Simulation summary

the reaction AlH3(N(CH3)3)* → AlH2(N(CH3)3)* + H* on Al-terminated θ-CuAl2(001) precovered with 6.2 I per nm², 1.46 nm² cell by RPBE//rev-vdW-DF2 (remark: the layer rearranges into a higher form than its reference, and a lower one may exist; the reactant is unbound in this method, so this means little) => activation energy from the adsorbed reactant 0.47 eV
InGaZnO4 quenched into the amorphous state at 270 K ps⁻¹, In atom (neighbours O at 2.12, 2.17, 2.38, 2.42 and 2.47 Å; nearest metal Ga at 3.01 Å; 2.26 Å from the defect) with the most spin in its sphere at an O vacancy holding one H (charge 0; as H on metal; the missing O was bonded to 2 In, 1 Ga and 1 Zn; nearest metals In at 2.1 Å, Zn at 2.2 Å, In at 2.3 Å, Ga at 3.2 Å and Ga at 3.4 Å) by LAK on r2SCAN geometries (remark: a learned potential made the glass; it may ionize in a larger cell; this form is never the stable one in HSE06) => spin-up minus spin-down s-electron count in the atomic PAW sphere 0.224 electrons, p contribution to the atom's net spin in its projector augmented-wave (PAW) sphere 0.067 electrons, spin-up minus spin-down d occupation in the atom's PAW sphere -0.002 electrons
clean Si(001)-(2×1) surface, band of the symmetric Si-H stretch of SiH3 bonded to Si (one mode per cell) at the reacting site after the step SiH4(g) → SiH3* + H* (at the two atoms of one dimer (bare Si and bare Si)), 2.4 nm² cell by PBEsol (remark: not checked against measurements; the product may have lower forms) => IR band intensity per simulation cell (electric field along the surface normal) 15 km/mol
4H-SiC in P6_3mc, No. 186, N_{C}–Ti_{Si} pair, in its lowest form at each charge by r2SCAN (remark: not checked against measurements) => trace of the relaxation volume tensor for q = +1, EF at the VBM 2.4 Å3, relaxation volume in charge state +1 with the Fermi level at the conduction band minimum 2.7 Å3, slope of defect formation energy vs. (001) biaxial tensile strain, charge state +1, Fermi level at VBM -148 meV/%, strain derivative of the defect formation energy for uniaxial stress along [100] (tensile strain positive), charge state +1, EF at the VBM, minimum over defect orientations -75 meV/%, upper limit over orientations of the formation energy vs. tensile strain slope, uniaxial stress along [100], charge +1, Fermi energy at the valence band edge -27 meV/%
α-cristobalite SiO2(101) surface with 4.9 single silanol groups per nm², band of the Si-O stretch of OH bonded to Si (mixed with the motion of the slab's own bonds; bend of OH bonded to Si; the higher in wavenumber of 2 such; 2 modes per cell) at the reacting site before the step O-MoCl4* + N2H4 → O-MoCl3(NHNH2)* + HCl (earlier: MoCl5 binds at O-H and loses Cl as HCl), 1.6 nm² cell by r2SCAN+rVV10 (remark: not checked against measurements) => IR band intensity per simulation cell (electric field along the surface normal) 170 km/mol
oxygen-deficient Sc-doped rutile TiO2 (2 Ti-site Sc and 1 O vacancy in 24 f.u.), lowest arrangement found, stress-free, space group P1, the ideal rutile cell's axes a ≤ b by PBEsol (remark: not checked against measurements; the cell is polar, so this may be a frozen ferroelectric's response; undoped rutile TiO2 comes out much too soft; includes local shifts around the defects) => ionic polarization calculated from formal charges 2.0 μC cm⁻²
zinc-blende GaAs in F-43m, No. 216, point defect Pt_{Ga}, charge +1, spin 1, about Cs symmetry, nucleus: Ga with 4 As at 2.44 to 2.47 Å, 4.04 Å from the atom with the most spin, mean of 3 alike by HSE06 (remark: the ground state is unsure; sensitive to the k-mesh; rough, as it's sensitive to the k-mesh; the isotropic part lacks core polarization) => ⁶⁹Ga principal hyperfine coupling constant (smallest in magnitude) 30.3 MHz, ⁶⁹Ga principal hyperfine coupling constant (second largest in magnitude) 31.0 MHz, ⁶⁹Ga A-tensor eigenvalue of largest magnitude 41.4 MHz
CoSi2 in Fm-3m, No. 225, Zn diffusion via vacancies, on Si's site, paired with a vacancy of Si by r2SCAN (remark: this method missed its lab check; a structure wasn't relaxed in its final electronic state; an upper bound) => extrinsic diffusion activation energy (fixed vacancy concentration) 1.31 eV
extra O atom at an interstitial site near the amorphous HfO2/amorphous Al2O3 interface, 3.1 Å into the amorphous HfO2 from interface 1, bonded to 2 Hf + 1 O at charge +2, bonded to 3 Hf at charge -2 by TASK (remark: one site in one model; includes a wider rearrangement of the stack; the defect moves or rebonds away from this site; not converged with the cell's size; the same calculation in HSE06 missed its lab check) => effective correlation energy U_eff at charge state +1 0.11 eV, effective correlation energy U_eff at charge state 0 0.94 eV, effective correlation energy U_eff at charge state -1 -0.65 eV
SiH2Cl2 adsorbed on a bare TaC(100) slab, coverage 0.78 per nm², intact by rev-vdW-DF2 (remark: the same calculation in r2SCAN+rVV10 missed its lab check; at best metastable, as a reacted form is lower in r2SCAN+rVV10) => adsorbate binding energy Eb (more negative = stronger binding) -1.64 eV
diamond-cubic Ge, point defect Mn_{Ge}, at the measured lattice, charge -1, spin 2, about Cs symmetry, nucleus: Mn with 4 Ge at 2.46 to 2.50 Å, part of the defect and with the most spin by DD-PBE0 on HSE06 geometries => site spin magnetisation (Voronoi-cell integration) 4.135 electrons
single interstitial Ag atom in a-Si3N4, Fermi level at mid-gap by HSE06 on r2SCAN geometries (remark: not checked against measurements; a learned potential made the glass; the guest binds to a flaw of the glass in some cells) => energetically favored charge state 1 e
bare, unpassivated (101) surface of the anatase polymorph of TiO2, surface Ti atom (bonded to 5 O, and to O of the adsorbate; 0.7 Å below the adsorbate-free surface's top heavy atom) beside intact adsorbed CF3COOH, coverage 0.86 per nm² by r2SCAN on r2SCAN+rVV10 geometries => net Bader charge of the titanium atom in the ground state 2.32 e, Bader charge on core-ionised Ti, counting the hole's positive charge 2.12 e
monoclinic ZrO2, Hf_{Zr}–N_{O} pair, charge +2, at a 3-fold site of O, C1 symmetry, atom: the defect's N, with 1 O, 1 Zr and 1 Hf as neighbours by r2SCAN => Einstein frequency along the stiffest axis (all other atoms fixed) 771 cm-1, second-highest vibrational wavenumber from the single-atom partial Hessian (all other atoms frozen) 575 cm-1, Einstein-oscillator wavenumber ν̃_E for one atom vibrating along its axis of smallest force constant in an otherwise rigid lattice 331 cm-1
BH2OC(CH3)(CHC(CH3)(O))* → acac* + BH2* on Mo(110), acac: acetylacetonate by harmonic transition-state theory on rev-vdW-DF2 (remark: this method missed its lab check on barriers; a lower, chelated state may have been missed) => decadic logarithm of the forward rate coefficient in s⁻¹ at 200 °C 8.4, decadic logarithm of the forward rate coefficient in s⁻¹ at 300 °C 9.4, decadic logarithm of the forward rate coefficient in s⁻¹ at 400 °C 10.1
Si0.5Ge0.5(100)-(2×1):Cl with one Cl per dimer atom, C atom (in C2H4; bonded to 2 H and C, and to Ge of the surface) of reacted C2H4 (inserted into a surface Ge-Si bond), coverage 0.82 per nm² by HSE06 ΔSCF on r2SCAN+rVV10 geometries (remark: not checked against measurements; one random arrangement of the alloy; other products may be lower) => BE(C 1s) − BE(C 1s, C bonded to 2 H and C in C2H4 gas) -1.07 eV